The (101̄) surface plane of monoclinic Sn₅Se₄ [P2₁/c] (top layer Se, then Sn and Sn, from the bulk band edges) was studied in HSE06, where its conduction band minimum below the vacuum level equals 4.88 eV. The (021) surface of MnF5 [P21] (ending in F over F, from the bulk band edges) was studied in HSE06 (remark: The electron affinity lies outside the usual range, so it may be wrong), where its conduction band minimum below the vacuum level equals 9.19 eV.